Calculated properties

HSE06 hybrid DFT gives lithium in an interstitial position in β-SiC a transition level below conduction band (+1/0) of 0.04 eV.
HSE06 hybrid DFT predicts that a (001)-oriented surface of Sb3AsTe6 (P2_1/m) (terminated by Te over Sb, Te and Te, from the bulk band edges) has an ionization potential of 4.60 eV.
r2SCAN+U gives a (10-2)-oriented surface of BaMnFeF7 (P2_1/c) (terminated by F over F, F and F) a moment within spheres of topmost atoms (Fe) of 4.00 μB and a moment within spheres of topmost atoms (Mn) of 4.17 μB.
r2SCAN meta-GGA gives the silicon–beryllium complex (Si_Ga–Be_Ga) in CuAu-type In0.5Ga0.5As (an ordered alloy) (remark: Be_Ga–Si_Ga(0) can rearrange into a lower defect) a lowest energy found relative to the nearest pair (charge 0, 5.87 Å apart) of 0.05 eV and a lowest energy found relative to the nearest pair (charge 0, 5.92 Å apart) of 0.05 eV.
r2SCAN with HSE06 band edges gives interstitial Mg in Mg2HgS3 (Fdd2) (in the growth that favours it most) a formation energy with Fermi level at valence band top (charge +2) of -1.40 eV and a formation energy with Fermi level at valence band top (charge 0) of 3.13 eV.
r2SCAN with HSE06 band edges predicts that a nitrogen vacancy in P4ON6 (Pnnm) (site 8h at 0.18 0.88 0.3, in equilibrium with the phases into which the crystal would decompose) (remark: further charges may be stable) has a formation energy with Fermi level in mid gap of 1.98 eV.
r2SCAN+rVV10 gives CaAl2Si2-type BaMg2As2 (P-3m1) an energy of formation of -1.15 eV per atom.
DD-RSH-CAM gives nitrogen at the oxygen position in Ca3SbBO3 (P6_3/mmc) (remark: further charges may be stable) a transition level above valence band (0/-1) of 0.70 eV and a transition level below conduction band (0/-1) of 2.75 eV.
r2SCAN meta-GGA predicts that a (001)-oriented surface of ScRu2Al (P4/mmm) (terminated by half a layer of Ru over ScAl) has a surface energy of 2.29 J/m².
HSE06 hybrid DFT predicts that the random-alloy phase of Cd0.879Pb0.121Te (F-43m) (remark: The cell didn't keep the structure that is given, since its atoms moved up to 1.0 Å from their sites and it was strained by 4%, so its values are those of a distorted form) has a computed band gap of 1.57 eV.
r2SCAN meta-GGA predicts that the (0001) surface of V5Ga2C3 (R-3m) (ending in V over C) has a work function of 4.75 eV.
r2SCAN with HSE06 band edges predicts that lithium in an interstitial position in rock-salt ScN (in the growth that favours it most) has a formation energy with Fermi level at valence band top (charge +1) of 1.56 eV and a formation energy with Fermi level at valence band top (charge 0) of 2.48 eV.
r2SCAN meta-GGA predicts that a (10-11)-oriented surface of PtAuIn2 (P-3m1) (terminated by half a layer of Pt over In) has an outer atoms move out from slab middle (Pt) of -0.27 Å.
r2SCAN meta-GGA predicts that a (100)-oriented surface of Sr2Rh4Sn3Sb (P-4m2) (terminated by SrRh2Sn2 over SrRh2SnSb) has a work function of 3.81 eV.
r2SCAN with HSE06 band edges gives tetragonal PbTiO3 a p type limit above valence band of 0.27 eV and a n type limit below conduction band of 0.56 eV.
DD-RSH-CAM gives hydrogen in an interstitial position in ordered Cd0.5Zn0.5Se (Cm) a transition level above valence band (+1/-1) of 1.89 eV and a transition level below conduction band (+1/-1) of 0.50 eV.
r2SCAN meta-GGA predicts that a (10-1)-oriented surface of triclinic Mg2B2O5 (terminated by O over Mg, from the bulk band edges) has an electron affinity of 0.56 eV.
r2SCAN meta-GGA predicts that a random alloy of HfO1.875Se0.125 (P21/c) has an energy of formation of -3.54 eV per atom.
HSE06 hybrid DFT gives interstitial oxygen in BaHf(BO3)2 (R-3c) a transition level above valence band (+1/0) of 0.40 eV, a transition level below conduction band (+1/0) of 6.20 eV, a transition level above valence band (0/-2) of 2.27 eV and a transition level below conduction band (0/-2) of 4.32 eV.
Experimentally, AlSb (zincblende, F-43m) has an electron affinity of 3.65 eV. r2SCAN+rVV10 gives the (21-30) surface of wurtzite AlSb (P63mc) (ending in AlSb over AlSb, from the bulk band edges) an electron affinity of 3.55 eV.
r2SCAN with HSE06 band edges gives Ni on Zn's site in Zn2GeSiN4 (I-4) (site 2c at 0 0.5 0.25) a unpaired electrons (charge +1) of 3, a unpaired electrons (charge 0) of 2 and a unpaired electrons (charge -1) of 1.
r2SCAN meta-GGA gives a (011)-oriented surface of Ni2RhS4 (Imma) (terminated by half a layer of Ni2Rh over 4 S) a work function of 5.65 eV.
HSE06 hybrid DFT predicts that the fluorine–silicon complex (F_i–Si_Ga) in wurtzite GaN (P6_3mc) (remark: Si_Ga–F_i(+2) can rearrange into a lower defect) has a transition level above valence band (+2/0) of 0.27 eV and a transition level below conduction band (+2/0) of 2.92 eV.
r2SCAN meta-GGA predicts that a (0001)-oriented surface of ZrPtAl (P-62m) (terminated by Pt2Al3 over Zr3Pt and, on the other side, terminated by Zr3Pt over Pt2Al3) has a mean surface energy of 2.08 J/m² and a mean tensile surface stress averaged over directions of 1.5 N/m.
r2SCAN on a learned potential's paths predicts that boron vacancy migration in CrB-type MnB (path: the easiest that leads in all three directions) has a migration barrier in all three directions of 3.89 eV.
r2SCAN+rVV10 gives Ba2MnTe3 (Pnma) an energy above hull of 0.0 meV/atom, a cohesive energy of 4.19 eV/atom, a density of 5.43 g/cm³ and a formation energy with spin-orbit coupling of -1.610 eV/atom.
r2SCAN meta-GGA predicts that the (10-10) surface of YZnAl (P63/mmc) (ending in ZnAl over 2 Y) has a surface energy of 1.70 J/m².
r2SCAN meta-GGA predicts that a dilute Hf solute on Ti's site in Ti2CN (P4/mmm) (remark: with a chemical potential of -2.06 eV for the replaced atom) has a heat of solution from its element of -1.93 eV.
r2SCAN meta-GGA gives a boron-vacancy complex (V_C–B_C) in C (Fd-3m) a binding energy (positive if they attract) (B_C(-1) + v_C(+2) → B_C–v_C(+1)) of 2.81 eV, a binding energy (positive if they attract) (B_C(-1) + v_C(+1) → B_C–v_C(0)) of 2.21 eV, a binding energy (positive if they attract) (B_C(-1) + v_C(0) → B_C–v_C(-1)) of 1.21 eV and a binding energy (positive if they attract) (B_C(-1) + v_C(-1) → B_C–v_C(-2)) of -0.77 eV.
r2SCAN+rVV10 gives a (010)-oriented surface of In3SbTe2 (Immm) (terminated by In3SbTe2 over In3SbTe2) a tensile surface stress averaged over directions of 1.0 N/m.
HSE06 hybrid DFT predicts that W on Ta's site in Ca2Ta2O7 (C2/m) has a transition level above valence band (+1/0) of 4.09 eV, a transition level below conduction band (+1/0) of 2.16 eV, a transition level above valence band (0/-1) of 5.33 eV, a transition level below conduction band (0/-1) of 0.92 eV, a transition level above valence band (-1/-2) of 5.76 eV and a transition level below conduction band (-1/-2) of 0.49 eV.
r2SCAN+rVV10 predicts that the random-alloy phase of Pb0.943Cd0.057Se (Fm-3m) has an energy of formation of -0.67 eV per atom.